First-principles data

| Compound | Method | Remark | log10 of the high-pressure-limit rate constant in s⁻¹ at 200 °C | log10 of the high-pressure-limit rate constant in s⁻¹ at 300 °C | log10 of the high-pressure-limit rate constant in s⁻¹ at 400 °C |
|---|---|---|---|---|---|
| gas-phase reaction BiH2(tBu) → BiH + isobutane | transition-state theory on PBE0-D3(BJ) | not checked against measurements; the products need a change of spin | -2.4 | 0.4 | 2.3 |
| gas-phase reaction InMe2(NHEt) → InMe2(NH2) + C2H4 | transition-state theory on PBE0-D3(BJ) | not checked against measurements | -14.9 | -10.0 | -6.5 |
| gas-phase reaction Pb(OiPr)4 → PbH(OiPr)3 + Me2CO | transition-state theory on ωB97M(2)//PBE0-D3(BJ) | not checked against measurements | -5.4 | -1.9 | 0.6 |
| gas-phase reaction InEtCl2 → InHCl2 + C2H4 | transition-state theory on CCSD(T)//PBE0-D3(BJ) | not checked against measurements | -10.8 | -6.7 | -3.7 |
| the gas-phase reaction Ti(NHEt)(NMe2)3 → Ti(NH2)(NMe2)3 + C2H4 | transition-state theory on ωB97M-V//PBE0-D3(BJ) | not checked against measurements | -17.4 | -12.1 | -8.3 |
| the gas-phase reaction SbH2Ph → SbH + C6H6 | transition-state theory on ωB97M(2)//PBE0-D3(BJ) | not checked against measurements; the products need a change of spin | -4.3 | -1.3 | 0.8 |
| gas-phase reaction AlH2(NHMe) → AlH + MeNH2 | transition-state theory on ωB97M-V//PBE0-D3(BJ) | not checked against measurements; the program warned about an electronic state | -18.4 | -12.8 | -8.9 |
| the gas-phase reaction W(NtBu)2(OiPr)2 → W(NtBu)2H(OiPr) + Me2CO | transition-state theory on r2SCAN-D4//PBE0-D3(BJ) | not checked against measurements | -3.8 | -0.8 | 1.4 |